Calculated properties

According to DFT-r2SCAN, La3FeC4 in C2/m has a number of electrons in occupied 5d states per La atom of 2.0, an occupied La 5d band centre relative to EF of -2.55 eV, a number of electrons in occupied 4f states per La atom of 0.2, an occupied La 4f band centre relative to EF of -1.96 eV, a number of electrons in occupied 3d states per Fe atom of 6.8 and an occupied Fe 3d band centre relative to EF of -1.87 eV.
At the r²SCAN+U level, NiFeO3 in R3 shows an n-type DOS effective mass of 6.2 m₀, a NC (300 K) of 3.9e+20 cm⁻³, a ΔE to next CB (same spin) of 0.23 eV, an energy distance to the bottom of the conduction band of opposite spin of 1.04 eV, a mh* of 3.9 m₀ and a hole density-of-states effective mass of 8.2 m₀.
At the DFT-r2SCAN level, Ta7Nb in I4/mmm shows a mean Bader atomic volume of tantalum of 18.2 Å^3 and a mean Bader atomic volume of niobium of 16.9 Å^3.
According to DFT-r2SCAN, RaZnO₂ in P3₁21 has a calculated direct band gap with SOC of 2.40 eV.
At the DFT-r2SCAN level, Mg₅InGa in P4/mmm shows a 5s-projected local density of states at the Fermi level per eV per indium atom of 0.083, a 5p-projected local density of states at the Fermi level per eV per indium atom of 0.52, a 4s-projected local density of states at the Fermi level per eV per gallium atom of 0.047 and a 4p-projected local density of states at the Fermi level per eV per gallium atom of 0.52.
At the DFT-r2SCAN level, Sc2HfPd5 in Pbam shows a number of electrons in occupied 3d states per Sc atom of 1.7, an occupied Sc 3d band centre relative to EF of -2.76 eV, a number of electrons in occupied 5d states per Hf atom of 2.8, an occupied Hf 5d band centre relative to EF of -3.02 eV, a number of electrons in occupied 4d states per Pd atom of 9.3 and an occupied Pd 4d band centre relative to EF of -3.61 eV.
According to DFT-r2SCAN, LaRuRhGa₂ in I4̄m2 has a L* of 80, a CIELAB red-green coordinate a* of -2, a colour coordinate b* of 11 and a colour coordinate C* (CIELAB) of 11.
At the DFT-r2SCAN level, Ir₂FeAl in Fm3̄m shows a density of electronic states at εF of 0.50 per eV per atom.
According to DFT-r2SCAN, RhCu₁₁ in C2/m (remark: metallic, and in good metals electrons carry most of the heat) has a ratio of bulk modulus to shear modulus of 3.12, a speed of sound (longitudinal) of 5.07 km s⁻¹, a transverse acoustic velocity of 2.40 km s⁻¹, a Debye velocity of 2.70 km s⁻¹, a ΘD of 355 K and a minimum lattice contribution to the thermal conductivity of 1.1 W/mK.
According to DFT-r2SCAN, Mg₃RuPd₂In₃ in P6̄2m has a modulus of the ruthenium nuclear quadrupole coupling e²Qq/h of 7.52 MHz, a max. NQR freq. (Ru) of 2.26 MHz, an EFG Vzz (Pd) of 0.64 ×10²¹ V/m², an asymmetry parameter of the electric field gradient at Pd of 0.00, a modulus of the palladium nuclear quadrupole coupling e²Qq/h of 10.1 MHz and a max. NQR freq. (Pd) of 3.04 MHz.
At the r²SCAN+rVV10 level, ordered Ba₃Sb₁.₅P₀.₅ in P2₁/c shows a number of electrons in occupied 3p states per P atom of 5.0 and a phosphorus 3p band centre (filled states only, valence band top at zero) of -0.83 eV.
At the DFT-r2SCAN level, Zr₆MnAs₂ in P6̄2m shows a volume per atom of 19.9 A^3/atom.